First-principles data

RuAl in Pm-3m, no. 221, brittle cleavage along a (110) sheet of Al solutes occupying Ru lattice sites, 1 Al per 4 primitive cells of the plane (1.99 nm⁻²), neutral simulation cell, cut across the 2.11 Å gap between planes, mixed Ru/Al outer layer on both faces by r2SCAN (remark: not checked against measurements; r2SCAN probably overstates the clean faces' magnetism) -> change in relaxed ideal work of fracture per Al atom (energy at the new surface minus that in the bulk, negative if embrittling) -0.99 eV, relative change in relaxed cleavage energy compared with the pristine crystal -6.5 %, relaxed cleavage energy (sum over both faces) 4.55 J/m2
CoSi<sub>2</sub> in Fm-3m, no. 225, brittle cleavage along a (111) sheet of Al solutes occupying Co lattice sites, C1 fluorite type, Al density 2.05 nm⁻² (1/4 planar primitive cells), cell kept neutral, split between atomic planes 1.53 Å apart, Si as the outermost layer on each side by RPBE on rescaled r2SCAN geometries (remark: not checked against measurements) -> change in relaxed ideal work of fracture per Al atom (energy at the new surface minus that in the bulk, negative if embrittling) -1.03 eV, relative change in relaxed cleavage energy compared with the pristine crystal -12.5 %, relaxed cleavage energy (sum over both faces) 2.30 J/m2